At the r²SCAN+rVV10 level, the reaction Si-N + HCl → Si-Cl + H-N of one molecule with one Si-N bond in Si52N56H16 model of Si-rich a-SiN:H with 13% hydrogen content (at one 1.73 Å bond picked as typical, with the attacked Si bonded to 1 H, 2 N and 1 Si, and the leaving N to 3 Si at angles of 108° and 127° to the bond) (remark: the glass is a bond-switching model) shows a theoretical supercell bandgap at the Γ point prior to insertion of the molecule of 2.51 eV and a theoretical reactant-state energy gap of the cell at the Gamma point (molecule alongside) of 2.49 eV.